PBE+D3(BJ) predicts that BiSbSeTe2 [C2/m] has an E_f of -0.25 eV per atom. LAK predicts that substitutional antimony on the silicon site (site 7 of 11) in Si11 Sn1 [P3m1] (sublattice concentration 1/44) (remark: doubtful: it includes the strain energy of another functional's geometry) has an energy of substitution of 1.30 eV. SevenNet-0 (machine-learned potential) predicts that substitutional aluminum on the beryllium site in B2 BeCo (sublattice concentration 1/16) has an energy of substitution of -0.33 eV. LAK predicts that a neutral silicon antisite on the germanium site (next to 4 Ge) in Ge5 Si3 [P-43m] (32-atom host supercell, Ge-rich regime) has a formation energy of -0.03 eV. r²SCAN predicts that Si5 Sn3 [P3m1] has an electronic density of states near the Fermi level (within about 0.4 eV) of 0.061 states/eV per atom. r²SCAN gives C1 N3 Nb2 V2 (100) [Imm2] (4.3 Å thick film) (remark: doubtful: the cell isn't fully relaxed) a surface energy σ of 3.09 J/m². r²SCAN gives C2 Nb1 Ti1 (10-10) [R-3m] (3.6 Å thick film) an electronic density of states near the Fermi level (within about 0.2 eV) of 0.355 states/eV per atom. rev-vdW-DF2 gives a neutral vacant selenium site in WSe2 (tungsten diselenide) [P6_3/mmc] (-4.5% biaxial (0001) strain, 24-atom supercell, Se-rich conditions) a formation energy of 2.12 eV.